DFT results

Calculations on an isolated neutral Al–V atom pair (lowest-lying state found, classical elastic scattering, repulsive part of the interaction, vs. relative kinetic energy) with scalar-relativistic LDA (remark: not checked against measurements) yield a momentum-transfer cross section at 100 eV of 3.04 Å², a momentum-transfer cross section at 300 eV of 1.72 Å², a momentum-transfer cross section at 1000 eV of 0.768 Å² and a momentum-transfer cross section at 3000 eV of 0.346 Å². Calculations on the etch step *HfCl2 + *O + HF(g) + HF(g) → *HfCl2-F + *O-H + HF(g) (HF splitting its H-F bond over HfCl2 and O, with a second HF as the proton's relay) on chlorinated monoclinic HfO2(-111), with 2.3 terminal Cl and 6.9 bridging Cl per nm² (at a site where one Hf atom starts bonded to O at 1.98, O at 2.03, O at 2.06, O at 2.17, O at 2.31, Cl at 2.42, Cl at 2.73 Å, 1.31 nm² cell) with transition-state theory on HSE06-D3(BJ)//r²SCAN+rVV10 (remark: not checked against measurements; a higher saddle may lie on the way; includes the strain of a crowded layer) yield a log10 k$_{ads}$→TS (s⁻¹) at 25 °C, adsorbed state as reactant of -13.4, a log10 k$_{ads}$→TS (s⁻¹) at 250 °C, adsorbed state as reactant of -3.3 and a log10 k$_{ads}$→TS (s⁻¹) at 600 °C, adsorbed state as reactant of 2.1.